DFT results

Calculations on the reaction O-H* + AlEt3 → O-AlEt2* + C2H6 (AlEt3 = triethylaluminium) at a full inhibitor layer of (dimethylamino)trimethylsilane (bound by SiMe3(NMe2) + H* → SiC3H9* + C2H7N; 2.8 per nm²) on amorphous SiO2 with 4.1 OH per nm² (1.45 nm² cell, gas at 10 Pa) with transition-state theory on rev-vdW-DF2//r²SCAN+rVV10 (remark: not checked against measurements; one patch of a glass that a learned potential made; the slab has a lower form; with estimated vibrations) yield a log₁₀ of the net reaction rate per surface site (s⁻¹) at 150 °C, side reactions ignored of -17.7, a log₁₀ of the net reaction rate per surface site (s⁻¹) at 250 °C, side reactions ignored of -15.0 and a log₁₀ of the net reaction rate per surface site (s⁻¹) at 350 °C, side reactions ignored of -13.1.